Calculated properties

- TlAlI4 (P21/c): r²SCAN+rVV10 mean Bader basin volume V_Bader of Tl 33.2 Å³, mean Bader basin volume V_Bader of Al 6.7 Å³, mean Bader basin volume V_Bader of I 51.2 Å³
- Nd₅Si₃C (P6₃/mcm): r2SCAN meta-GGA mean imaginary dielectric constant ε₂ due to interband transitions at wavelengths of 800 to 2500 nm 23
- Sc4PdZn2In (R-3m): r2SCAN meta-GGA Sc 3d PDOS per atom integrated over occupied states 2.0, band center ε_3d − E_F of occupied Sc states -1.79 eV, Pd 4d PDOS per atom integrated over occupied states 9.3, band center ε_4d − E_F of occupied Pd states -3.65 eV, Zn 3d PDOS per atom integrated over occupied states 9.9, band center ε_3d − E_F of occupied Zn states -7.34 eV
- Y₂Mg₃Cu₄ (C2/m): r2SCAN meta-GGA Y 4d partial density of states at the Fermi level per eV per Y atom 1.10, Cu 3d partial density of states at the Fermi level per eV per Cu atom 0.074
- Sc₄Ni₂CuGa (R3̄m): r2SCAN meta-GGA Ga 4s PDOS per atom integrated over occupied states 1.3, band center ε_4s − E_F of occupied Ga states -6.80 eV, Ga 4p PDOS per atom integrated over occupied states 2.8, band center ε_4p − E_F of occupied Ga states -2.43 eV
- ordered Ta₀.₅Nb₀.₅Mo (Fm3̄m): r2SCAN meta-GGA ε″ (interband, 0.5 eV) 49, ε″ (interband, 0.75 eV) 32, ε″ (interband, 1 eV) 28, ε″ (interband, 1.25 eV) 27, ε″ (interband, 1.5 eV) 23, ε″ (interband, 2 eV) 17
- NaAuP2 (C2/c): r2SCAN meta-GGA mean atomic volume 20 Å^3/atom
- C₁₀H₁₄ClMnN₅O₅ (P1̄): r²SCAN+rVV10 m_h at 4° to [100] 44 m0